First-principles data

gaseous Cr(CO)5(NH3), name: amminepentacarbonylchromium | binary-encounter-Bethe (BEB) theory on G0W0 levels//ωB97X-D3(BJ) (remark: not checked against measurements) | maximum total electron-impact ionization cross section 23.3 Å² | E(σ_max) for electron-impact ionization 90 eV
adsorbed F atom on the Rh(110) surface, 1.6 F/nm², most stable site | RPBE on rescaled rev-vdW-DF2 geometries (remark: the same calculation in rev-vdW-DF2 missed its lab check on pure metals) | ΔE_ads(F) referenced to HF(g) − ½ H2(g), exothermic negative 0.00 eV
RuTi (Pm-3m), Hf-on-Ru substitution | optB86b-vdW on r²SCAN geometries (remark: not checked against measurements; may not be converged with the cell's size) | Hf impurity formation energy, referenced to bulk Hf and bulk Ru 2.59 eV
rutile germanium(IV) oxide, defect pair of an O vacancy defect and an Al-on-Ge substitution, charge 0, spin 1/2, about C2v symmetry, nucleus: O with 3 Ge at 1.88 to 1.90 Å, 1.9 Å from the atom with the most spin, mean of 4 alike | HSE06 (remark: this charge is never the stable one) | isotropic ¹⁷O HFCC -48.5 MHz | ¹⁷O anisotropic HFCC A_aniso (A∥ = A_iso + 2A_aniso) -4.91 MHz | C_Q(¹⁷O) 8.03 MHz | asymmetry parameter η 0.22 | Voronoi spin population of the atom 0.039 electrons | s-projected spin magnetization within the atom's PAW sphere 0.005 electrons
α-AlF3(01-12) at its sixfold site, ligand transfer F* + Ga(NMe2)3 → NMe2* + GaF(NMe2)2, which hands NMe2 to a top Al atom (originally bonded to 6 F), 1.92 nm² cell | HSE06-D3(BJ)//r²SCAN+rVV10 (remark: not checked against measurements) | pre-reaction adsorption energy, negative for a bound state -3.15 eV | reaction energy at infinite separation of both reactants and products 0.59 eV | ΔE_rxn (separated reactants → adsorbed products, before desorption) -2.04 eV | energy of the desorbed gaseous product relative to its adsorbed state 2.63 eV | E_rxn for the most stable form of the surface found, isolated reactants to isolated products 0.45 eV
transition state in the aqueous cleavage of the Ge-H bond of GeH2(SiH3)-H (a cluster model of SiGe) by HF2⁻ with NH4⁺, 3 further explicit waters, etchant at 1 mol/L, its parts already together, direct path with no adduct; at this point: Ge-F forms, Ge-H breaks and H transfer | B3LYP-D4/C-PCM | Ge–H distance to the leaving group 1.927 angstrom | imaginary frequency (absolute value) 543 cm^-1 | Ge-F distance (forming bond) 1.985 angstrom | ∠(forming bond, bond to LG) 178 degrees
hafnon (hafnium(IV) silicate), defect pair of a Hf vacancy defect and a F-on-O substitution, charge 0, spin 1/2, about C1 symmetry, nucleus: Hf with 8 O at 2.11 to 2.27 Å, 4.59 Å from the atom with the most spin | r²SCAN on HSE06 geometries (remark: this charge is never the stable one) | Voronoi spin population of the atom -0.001 electrons
C at the Ir(111)/TiN(111) coincidence interface with N-terminated TiN, 1 solute per 1.02 nm², 16:13 surface unit cell match, twist angle 13.9°, TiN strain 0.8% and 0.8% | RPBE (remark: the same calculation in r2SCAN missed its lab check; an idealized interface, with no sites tried inside the TiN) | change in ideal work of separation per segregant atom, Rice-Wang thermodynamic model, segregant on the TiN fracture surface (negative if embrittling) 0.31 eV
amorphous Ga-Zn oxide (Ga:Zn = 1:5), O atom (bonded to 4 Zn; 3.01 Å from the defect) at an O vacancy holding one H (charge +1; as H on metal; the missing O was bonded to 4 Zn; nearest metals Zn at 1.8 Å, Zn at 1.9 Å, Zn at 2.6 Å, Zn at 2.7 Å and Zn at 3.1 Å) | HSE06 on r²SCAN geometries (remark: such values missed their lab check; a learned potential made the glass) | ¹⁷O quadrupolar coupling constant C_Q -1.96 MHz
Pd2Si (dipalladium silicide) (P-62m), vacancy-assisted Mn migration, Pd-site species + V_Pd pair, chemical-potential range cut off by elemental precipitation or spontaneous vacancies, stability against other compounds not imposed | optB86b-vdW on r²SCAN geometries (remark: the same calculation in r2SCAN missed its lab check; diffusion in real samples may be far faster) | E_a for diffusion, equilibrium c_v, Pd-rich 2.78 eV | E_a for diffusion, equilibrium c_v, Si-rich 1.77 eV
clean Pd(111), surface Pd atom (bonded to 9 Pd, and to 2 C of the adsorbate; 0.3 Å above the adsorbate-free surface's top heavy atom) beside intact adsorbed Ru(EtCp)2, at a coverage of 0.95/nm² | r²SCAN on r²SCAN+rVV10 geometries (remark: partly dissociated, with a bond stretched by over 18%) | ground-state q_Bader(Pd) 0.09 e | Bader charge of Pd with the core hole (hole charge included) 0.26 e
Al(CH3CH(CH2)CH3)3 adsorbed on Al-terminated RuAl(100) precovered with 1.9 (EtCp) per nm², supercell area of 1.61 nm² | RPBE//rev-vdW-DF2 (remark: the same calculation in rev-vdW-DF2 missed its lab check on clean surfaces; the layer rearranges into a lower form than its reference) | E_ad (negative = bound) 0.67 eV